DFT (r2SCAN) predicts that the bcc Ta (001) surface (film 8.2 angstroms in thickness) has a density of states within about 0.2 eV of the Fermi level of 0.757 states/eV per atom.
AM05 gives a neutral missing Se atom (4-fold site) in Cr₃Se₄ [No. 2] (28-atom host supercell) a density of states within about 0.4 eV of the Fermi level of 0.465 states/eV per atom, a spin polarisation near the Fermi level of -0.62 %, a net spin moment of the cell of 0.105 μB and a largest spin moment on one atom of 3.417 μB.
DFT (r2SCAN) predicts that the tetragonal Sr₂FeReO₆ (100) surface (film 11.0 angstroms in thickness) (remark: doubtful) has a surface energy of 1.23 J/m2.
DFT (PBEsol) gives a neutral missing Au atom in CsAuCdSe₂ [No. 12] (30-atom host supercell) (remark: doubtful) a net spin moment of the cell of 0.360 μB and a largest spin moment on one atom of 0.083 μB.
DFT (PBEsol) gives PrMnSi [No. 129] a magnetic moment of 1.29 μB/atom.
optB86b-vdW predicts that the Ni3Ti-type TiPt₃ (0001) surface (film 15.7 angstroms in thickness) (remark: doubtful: it includes the strain energy of another functional's geometry) has a surface energy of 2.18 J/m2.
DFT (r2SCAN) gives a substitutional Nb impurity at the Ta site (site 4 of 5) in Ta₇Mo [No. 47] (substitution level 1/28) a substitution energy of 0.03 eV.
PET-OMAD-S (machine-learned potential) predicts that a neutral V-on-W antisite in ZrV4W [F-43m] (24-atom cell, from the pure elements) has a formation energy of 0.64 eV.